Relaxed structures from a DFT study of an ordered monolayer of the amine C12H27N (R-NH2 → RNH2*, R = dodecyl) on bare rutile SnO2(110)

They can include metastable forms, forms that only their symmetry keeps from distorting, and reference structures, such as a clean host or a free molecule. Many lattices were held, and may come from another functional. Learned potentials proposed many of the starting structures, and made any amorphous part.

A slab (12 C, 27 H, 1 N, 32 O and 16 Sn atoms), relaxed in rev-vdW-DF2 with the first 24 atoms held:
88
Lattice="-6.4663 3.6658 0 -5.2423 -3.6658 0 0 0 48" pbc="T T F"
O -7.167 -0.917 1
O -4.546 0.916 1
Sn -5.856 0 2.164
Sn -3.235 1.833 2.164
O -4.648 -1.729 2.285
O -9.686 -0.105 2.286
O -2.027 0.104 2.285
O -7.065 1.728 2.286
Sn -2.623 -1.833 2.57
Sn -0.002 0 2.57
O -7.167 -0.917 3.616
O -4.546 0.916 3.616
O -2.624 -1.833 4.556
O -0.003 0 4.556
Sn -7.167 -0.917 5.634
Sn -4.546 0.916 5.634
O -5.103 -1.077 5.745
O -9.231 -0.756 5.744
O -2.482 0.756 5.745
O -6.61 1.077 5.744
Sn -3.934 -2.749 5.898
Sn -1.313 -0.916 5.898
O -2.623 -1.833 7.166
O -0.002 0 7.166
O -4.525 0.888 7.748
O -7.149 -0.944 7.75
Sn -8.455 -1.841 9.047
Sn -5.856 -0.024 9.043
O -9.637 -0.169 9.139
O -7.02 1.661 9.137
O -4.675 -1.694 9.225
O -2.05 0.143 9.224
Sn -9.073 1.812 9.285
Sn -6.451 3.641 9.286
O -4.57 0.948 10.349
O -7.174 -0.899 10.452
O -9.014 1.727 11.332
O -6.403 3.566 11.342
Sn -4.528 0.893 12.325
O -5.061 -1.057 12.545
Sn -7.139 -0.963 12.533
O -2.512 0.72 12.523
O -9.203 -0.859 12.751
Sn -10.374 0.88 12.759
O -6.513 1.015 12.79
Sn -7.757 2.705 12.773
O -5.319 -3.561 14.016
O -9.067 1.788 14.01
H -6.397 -2.144 14.817
N -6.869 -1.21 14.756
H -3.836 0.958 14.8
H -6.149 -0.514 14.98
H -8.612 -0.174 15.309
C -8.028 -1.033 15.679
H -4.119 -1.355 15.775
C -3.641 1.378 15.808
H -2.079 -0.076 16.241
H -4.624 1.679 16.209
H -7.639 -0.767 16.679
C -3.04 0.267 16.669
C -3.982 -0.929 16.786
H -11.019 0.012 16.755
H -4.971 -0.582 17.153
H -8.945 1.298 17.343
C -3.471 -2.036 17.703
H -2.82 0.676 17.676
C -10.889 0.434 17.772
H -6.262 1.377 17.819
H -5.426 -2.88 18.081
H -9.414 -1.003 18.446
H -3.31 -1.633 18.724
C -10.422 -0.653 18.74
C -6.125 1.815 18.829
H -6.695 -0.917 18.885
H -7.128 2.159 19.143
H -4.625 0.398 19.482
H -10.3 -0.215 19.75
C -5.633 0.735 19.793
C -6.561 -0.475 19.893
H -1.851 0.431 19.923
H -7.568 -0.144 20.214
H -5.039 -1.869 20.528
C -6.05 -1.556 20.847
H -5.505 1.179 20.799
C -1.729 0.892 20.918
H -2.733 1.173 21.276
H -1.333 0.12 21.596
H -5.931 -1.12 21.856

A slab (12 C, 27 H, 1 N, 32 O and 16 Sn atoms), relaxed in rev-vdW-DF2 with the first 24 atoms held:
88
Lattice="5.2423 3.6658 0 -3.8451 5.4987 0 0 0 48" pbc="T T F"
O 0.697 4.582 1
O 3.318 6.415 1
Sn -0.614 3.666 2.164
Sn 2.007 5.498 2.164
O 0.594 1.937 2.285
O 3.216 3.77 2.285
O -1.823 5.394 2.286
O 0.799 7.226 2.286
Sn 2.619 1.833 2.57
Sn 5.24 3.666 2.57
O 0.697 4.582 3.616
O 3.318 6.415 3.616
O 2.619 1.833 4.556
O 5.24 3.666 4.556
Sn 0.696 4.582 5.634
Sn 3.317 6.415 5.634
O 0.139 2.589 5.745
O 2.76 4.421 5.745
O -1.367 4.743 5.744
O 1.254 6.576 5.744
Sn 1.308 0.917 5.898
Sn 3.93 2.749 5.898
O 2.619 1.833 7.166
O 5.24 3.666 7.166
O 0.67 4.623 7.753
O 3.292 6.448 7.753
O 0.555 2.009 9.12
Sn -0.614 3.691 9.051
O 3.161 3.832 9.125
Sn 1.983 5.507 9.056
O -1.801 5.358 9.241
O 0.824 7.194 9.244
Sn 2.602 1.854 9.289
Sn 5.218 3.698 9.272
O -1.885 2.699 10.359
O 0.711 4.553 10.461
O -0.108 0.154 11.314
O 2.53 1.948 11.345
Sn -1.936 2.768 12.338
O -1.412 4.727 12.507
O 1.282 6.613 12.468
Sn 0.66 4.64 12.554
Sn 3.912 2.792 12.745
Sn 1.26 0.948 12.757
O 0.049 2.668 12.847
O 2.719 4.526 12.803
O -1.183 7.261 13.992
O 1.426 9.104 13.992
H -0.356 5.847 14.662
N 0.348 5.067 14.763
H 2.049 6.273 14.986
H -0.108 4.259 15.208
H 2.543 3.689 15.31
C 1.48 5.552 15.6
H -1.006 1.789 15.73
C 2.377 4.434 16.106
H 0.935 8.621 16.345
H 1.071 6.139 16.441
C 3.723 4.973 16.588
H 1.229 1.277 16.683
H 1.868 3.896 16.929
C 4.643 3.884 17.132
H -1.821 4.531 17.229
H 3.567 5.754 17.358
C 0.764 0.763 17.549
H 4.163 3.388 17.998
C -2.13 5.185 18.07
H -0.368 6.439 18.054
H 0.626 1.532 18.336
H 0.312 3.992 18.459
H -2.665 4.528 18.782
C -0.894 5.763 18.756
H 1.865 5.883 19.021
C 0.075 4.703 19.275
H 2.549 3.497 19.554
H -1.218 6.404 19.599
C 1.374 5.293 19.821
H -1.119 1.758 19.942
H -0.423 4.103 20.06
C 2.36 4.249 20.344
H 1.077 8.585 20.484
H 1.141 6.014 20.628
C 3.691 4.859 20.788
H 1.903 3.697 21.189
C 4.699 3.82 21.277
H 0.409 0.621 21.578
H 3.502 5.601 21.586
H 4.308 3.262 22.144

A slab (12 C, 27 H, 1 N, 32 O and 16 Sn atoms), relaxed in rev-vdW-DF2 with the first 24 atoms held:
88
Lattice="-6.4663 3.6658 0 -5.2423 -3.6658 0 0 0 48" pbc="T T F"
O -7.167 -0.917 1
O -4.546 0.916 1
Sn -5.856 0 2.164
Sn -3.235 1.833 2.164
O -4.648 -1.729 2.285
O -9.686 -0.105 2.286
O -2.027 0.104 2.285
O -7.065 1.728 2.286
Sn -2.623 -1.833 2.57
Sn -0.002 0 2.57
O -7.167 -0.917 3.616
O -4.546 0.916 3.616
O -2.624 -1.833 4.556
O -0.003 0 4.556
Sn -7.167 -0.917 5.634
Sn -4.546 0.916 5.634
O -5.103 -1.077 5.745
O -9.231 -0.756 5.744
O -2.482 0.756 5.745
O -6.61 1.077 5.744
Sn -3.934 -2.749 5.898
Sn -1.313 -0.916 5.898
O -2.623 -1.833 7.166
O -0.002 0 7.166
O -7.182 -0.892 7.748
O -4.561 0.937 7.751
Sn -5.852 0.019 9.048
Sn -3.253 1.836 9.043
O -4.688 -1.665 9.146
O -2.071 0.165 9.145
O -9.659 -0.147 9.22
O -7.033 1.689 9.217
Sn -5.257 -3.647 9.287
Sn -2.633 -1.817 9.285
O -7.145 -0.951 10.35
O -4.53 0.901 10.453
O -5.305 -3.583 11.343
O -2.685 -1.739 11.334
Sn -7.175 -0.9 12.328
Sn -4.571 0.947 12.535
O -6.644 1.051 12.533
O -9.188 -0.734 12.561
O -5.181 -1.027 12.744
Sn -3.95 -2.722 12.76
Sn -1.337 -0.89 12.775
O -2.498 0.858 12.785
O -2.652 -1.801 14.011
O -6.388 3.552 14.017
H -6.866 -0.317 14.8
N -4.712 1.273 14.761
H -5.429 2.034 14.827
H -3.814 1.714 14.987
H -4.323 -0.717 15.311
C -4.937 0.12 15.681
C -6.406 -0.265 15.809
H -9.144 0.221 15.767
H -6.452 -1.291 16.216
H -7.249 1.697 16.233
H -4.557 0.396 16.683
C -7.252 0.678 16.664
H -4.987 -3.086 16.752
C -8.697 0.197 16.778
H -8.707 -0.852 17.137
H -3.076 -1.571 17.351
H -6.796 0.75 17.672
C -9.566 1.046 17.703
C -4.547 -3.11 17.769
H -2.073 0.901 17.811
H -5.782 3.158 18.076
H -5.397 -1.235 18.445
C -5.412 -2.303 18.737
H -9.131 1.053 18.723
C -1.619 0.883 18.823
H -4.38 1.269 18.876
H -1.638 -0.177 19.139
H -7.682 -0.888 19.466
H -4.961 -2.339 19.749
C -7.71 -1.949 19.782
C -3.922 1.259 19.885
H -6.695 1.695 19.902
H -3.955 0.205 20.222
H -9.956 -0.49 20.487
H -7.248 -1.975 20.789
C -4.765 2.124 20.824
C -6.225 1.678 20.9
H -6.308 0.648 21.284
H -6.818 2.333 21.558
H -4.317 2.105 21.834
